First-principles data

vdW-DF3-opt2 predicts that tetragonal Al2Ta (space group P4/mmm, No. 123) has a density of states within about 0.4 eV of the Fermi level of 0.644 states/eV per atom. r2SCAN predicts that rhombohedral Pb3SSnTe3 (space group R3m, No. 160) (uniaxial [0001] strain of +2%, laterally clamped) has a lowest optical phonon at the zone centre (negative if imaginary) of 28.09 cm⁻¹. HSE06 predicts that Fe2GaGe (space group Fm-3m) has an elastic constant C44 of 99.68 GPa, a Poisson's ratio (Hill average) of 0.285, a longitudinal speed of sound in a polycrystal of 6.300 km/s, a transverse speed of sound in a polycrystal of 3.451 km/s and an elastic Debye temperature of 509.9 K. PBEsol+DMFT gives cubic Pd2Si (space group Fm-3m, No. 225) a largest lasting moment of a d shell in the paramagnet of 0.025 μB, a largest instantaneous moment of a d shell of 0.755 μB and a mass enhancement of the quasiparticles of 1.021. PBEsol predicts that orthorhombic InPtRhZn (space group Pmmm, No. 47) has a Poisson's ratio (Hill average) of 0.331, a longitudinal speed of sound in a polycrystal of 4.619 km/s, a transverse speed of sound in a polycrystal of 2.323 km/s and an elastic Debye temperature of 313.1 K. DD-RSH-CAM+SOC predicts that orthorhombic AsK2O8PSr2 (space group Amm2, No. 38) has a computed band gap of 8.50 eV. PBEsol gives orthorhombic Hf3O8Pb (space group Immm, No. 71) ((001) plane strained biaxially by -3%) a volume of 12.3 Å³/atom. mBEEF gives monoclinic K3PSSe3 (space group Cm, No. 8) a formation energy of -1.02 eV/atom. PET-OMAD-S (machine-learned potential) predicts that Ag3AsO4 (space group P-43n) (+1% biaxial strain in the (001) plane) has a lowest optical phonon at the zone centre (negative if imaginary) of -35.52 cm⁻¹. PET-OMat-S+D3(BJ) (machine-learned potential) gives tetragonal CrF5Rb2 (space group P4/mmm, No. 123) ((001) plane strained biaxially by +4.5%) a highest zone-centre vibration of the computed cell of 606.7 cm⁻¹, an energy relative to the unstrained cell of 9.648 meV/atom and a mean in-plane stress, positive in tension of 1.639 GPa. PBEsol predicts that tetragonal Al3Cu4W (space group P4/mmm, No. 123) has a density of states within about 0.2 eV of the Fermi level of 0.272 states/eV per atom. r2SCAN predicts that Zr3N4 (space group R-3m) (+0.8% biaxial strain in the (0001) plane) has a lowest optical phonon at the zone centre (negative if imaginary) of 73.12 cm⁻¹. HSE06 gives orthorhombic Cu3La2Si (space group Pmm2, No. 25) a density of states within about 0.2 eV of the Fermi level of 0.487 states/eV per atom. r2SCAN predicts that orthorhombic GaInMgO4 (space group Imma, No. 74) has a mean electron effective mass of 0.29 m_e. MACE-MPA-0 (machine-learned potential) gives orthorhombic NiSi3VZr (space group Amm2, No. 38) a lowest optical phonon at the zone centre (negative if imaginary) of 120.5 cm⁻¹. PBEsol predicts that FeIr2Rh2 (space group Cm) (remark: not the ground state) has a density of states within about 0.4 eV of the Fermi level of 1.119 states/eV per atom, a spin polarisation near the Fermi level of 2.87 %, a shear modulus (Hill average) of 168.7 GPa, a Young's modulus (Hill average) of 424.2 GPa, a highest zone-centre vibration of the computed cell of 227.1 cm⁻¹ and a largest spin moment on one atom of 2.543 μB.